Crystal & Symmetry & Method & Remark & Alloy formation enthalpy from the Pm$\bar{3}$m parent compounds VAu$_3$ and NbAu$_3$ [meV atom⁻¹] \\
\hline
Nb$_2$VAu$_9$ & #164 & DFT-r2SCAN & doubtful: the cell and its end members may not have kept one structure & -45.50 \\